Computed values

monoclinic PtHfS4 [P2/m] / GW (G₀W₀@PBE) / computed band gap: 1.4 eV
Sr2ZrGeO6 [Fm-3m], on the lattice of Sr2ZrSnO6 / PBEsol / computed band gap: 3.3 eV
orthorhombic ordered CaZr0.5Ti0.5O3 [Pmm2] / PBE / computed band gap: 3.0 eV
orthorhombic Al2GaYN4 [Pmmm] / PBEsol / computed band gap: 1.7 eV
trigonal AlScP2 [P3m1], at 1 GPa / LDA / computed band gap: 1.5 eV
tetragonal PbSrF4 [P4/nmm], on the lattice of BaPbF4 / optB88-vdW / computed band gap: 4.4 eV
trigonal YLuO3 [P3m1], at 10 GPa / PBEsol (remark: doubtful: the result may have an error that comes from the set-up or the analysis) / computed band gap: 0.8 eV
SnCSi6 [P-42m], +2.25% uniaxial strain along [001], other dimensions held / GFN1-xTB (tight binding) / computed band gap: 0.0 eV
monoclinic VTa2MoO8 [Cm] / revPBE / computed band gap: 0.0 eV
cubic potassium niobate, -1.2% uniaxial strain along [111] / HSE03 / computed band gap: 2.5 eV
SnF2Br2 [Cmmm], -2.4% biaxial strain in the (010) plane / HSE06 / computed band gap: 2.6 eV
hexagonal GaSe (gallium selenide) [P6_3/mmc], on the lattice of GaTe / optB86b-vdW / computed band gap: 0.0 eV; vs measured: unstrained GaSe (phase not stated): band gap 2.0 eV (approximate value)